DFT results

[HSE06] FeIr2Zn (R-3m), spins up-up-down-down: maximum site-projected spin moment = 3.432 μB
[r2SCAN] cesium uranium gold telluride CsUAuTe₃ (Cmcm, orthorhombic), (010) biaxial strain, ε = +1.2% (remark: doubtful: the cells may be in different spin or electronic states, so their differences needn't come from the stated change): maximum site-projected spin moment = 2.269 μB, strain energy = -1.709 meV/atom
[HSE06] MnAs₂O₆ (P3̄1m, trigonal), in the MnSb₂O₆ lattice: maximum site-projected spin moment = 4.660 μB
[r²SCAN+SOC] rubidium cerium sulfide RbCeS₂ (R3̄m, rhombohedral), [112̄0]–[0001] shear strain: +6.75%: maximum site-projected spin moment = 0.974 μB, largest single-atom μ_orb (magnitude) = 0.190 μB
[HSE06] Pb2FeAsO6 (Fm-3m) (remark: not the ground state): maximum site-projected spin moment = 4.206 μB
[r2SCAN] VCl3, sheet, on the lattice of TiCl3: maximum site-projected spin moment = 1.881 μB
[HSE06] PrCuO3 (R-3c), +1.12% shear strain between [11-20] and [0001] (remark: doubtful): maximum site-projected spin moment = 1.874 μB
[HSE06] Nb₄V₄Ru₄Al₃Ga (P4̄3m, cubic): maximum site-projected spin moment = 2.455 μB